Calculated properties

Li₂BaSrSb₂ (space group P3̄m1)
functional: DFT-PBEsol
lowest optical-branch frequency at the BZ center (negative for an imaginary mode): 65.83 cm^-1

C11b Ti₂Pd
functional: optB86b-vdW
lowest optical-branch frequency at the BZ center (negative for an imaginary mode): 155.6 cm^-1

BaAgAl (space group P4/nmm)
functional: DFT-PBEsol
lowest optical-branch frequency at the BZ center (negative for an imaginary mode): 33.86 cm^-1
basal-plane ρ_e-ph at 300 K: 71.07 μΩ·cm
phonon resistivity ρ_ph parallel to c at T = 300 K: 307.0 μΩ·cm
e-ph coupling constant: 1.115
average distance an electron travels between collisions at 300 K: 1.858 nm

Co2HfGa (space group P4/mmm), +3% biaxial strain in the (001) plane
functional: DFT-r2SCAN
remark: doubtful
lowest optical-branch frequency at the BZ center (negative for an imaginary mode): 114.3 cm^-1

AgBS₂ (space group C2/c), -1% (001) biaxial strain
functional: rVV10
lowest optical-branch frequency at the BZ center (negative for an imaginary mode): 47.30 cm^-1

Mg₃Er (space group Fm3̄m)
functional: SOGGA
lowest optical-branch frequency at the BZ center (negative for an imaginary mode): 158.3 cm^-1

TiRuAl₂ (space group F4̄3m), external pressure of 12 GPa
functional: PET-OMat-S (machine-learned potential)
lowest optical-branch frequency at the BZ center (negative for an imaginary mode): 211.4 cm^-1
direction-averaged lattice contribution to the thermal conductivity at 300 K: 17.51 W m-1 K-1
Tr(κ_L)/3 at 300 K with zero isotopic mass variance: 18.16 W m-1 K-1

K₂CdSnBi₂ (space group P3m1), with the lattice vectors of K₂PbSnBi₂
functional: DFT-HSE06
lowest optical-branch frequency at the BZ center (negative for an imaginary mode): 16.82 cm^-1

Mg₂Cd₂Se₂TeS (space group P1)
functional: DFT-r2SCAN
lowest optical-branch frequency at the BZ center (negative for an imaginary mode): 52.79 cm^-1

Ga₂AlP₂As (space group P3̄m1)
functional: MACE-MPA-0 (machine-learned potential)
lowest optical-branch frequency at the BZ center (negative for an imaginary mode): 83.11 cm^-1

In₂CO (space group P4̄m2)
functional: DFT-r2SCAN
lowest optical-branch frequency at the BZ center (negative for an imaginary mode): 123.5 cm^-1
in-plane (⊥ c) lattice thermal conductivity at 300 K: 45.14 W m-1 K-1

MgAgCl₃ (space group P3̄1m)
functional: PET-MAD-S 1.6 (machine-learned potential)
lowest optical-branch frequency at the BZ center (negative for an imaginary mode): 36.59 cm^-1

Al₄NPAs₂ (space group P4̄2m), -1% (001) biaxial strain
functional: DFT-r2SCAN
lowest optical-branch frequency at the BZ center (negative for an imaginary mode): 117.0 cm^-1

beta-HgS, under uniaxial strain of -0.5% in the [001] direction
functional: optPBE-vdW
lowest optical-branch frequency at the BZ center (negative for an imaginary mode): 149.4 cm^-1

Rh₃NiGa₂ (space group P3̄m1), applied [0001]–[112̄0] shear of +0.75%
functional: DFT-PBEsol
lowest optical-branch frequency at the BZ center (negative for an imaginary mode): 102.0 cm^-1

ZrPt7 (space group Fm-3m)
functional: DFT-HSE06
lowest optical-branch frequency at the BZ center (negative for an imaginary mode): 74.37 cm^-1

CdP2 (space group Pna21)
functional: PET-OMat-S (machine-learned potential)
lowest optical-branch frequency at the BZ center (negative for an imaginary mode): 56.63 cm^-1

Si₂SeS₂ (space group Cc)
functional: N12
lowest optical-branch frequency at the BZ center (negative for an imaginary mode): -36.73 cm^-1
direction-averaged optical dielectric constant: 4.983
static refractive index n(0) averaged over directions: 2.232

In₂AlGaTe₆ (space group P1)
functional: DFT-r2SCAN
lowest optical-branch frequency at the BZ center (negative for an imaginary mode): 33.71 cm^-1

double perovskite LiLa₂NbO₆, +1% biaxial strain parallel to (001), zero out-of-plane strain
functional: DFT-PBEsol
lowest optical-branch frequency at the BZ center (negative for an imaginary mode): 62.30 cm^-1
direction-averaged optical dielectric constant: 4.982
static refractive index n(0) averaged over directions: 2.232

TaNb₂Au₆Ga₃ (space group Cmmm)
functional: DFT-r2SCAN
lowest optical-branch frequency at the BZ center (negative for an imaginary mode): 53.08 cm^-1

Ca3PBr3 (space group Pm-3m), -1.5% uniaxial strain along [001], other dimensions held
functional: DFT-r2SCAN
lowest optical-branch frequency at the BZ center (negative for an imaginary mode): 41.78 cm^-1
direction-averaged optical dielectric constant: 4.496
static refractive index n(0) averaged over directions: 2.120

Cu₄TiTe₄ (space group I4̄2m)
functional: DFT-PBEsol
lowest optical-branch frequency at the BZ center (negative for an imaginary mode): 61.75 cm^-1

Mg4SSe3 (space group Pm-3m), +1.6% uniaxial strain along [110]
functional: DFT-r2SCAN
lowest optical-branch frequency at the BZ center (negative for an imaginary mode): 71.49 cm^-1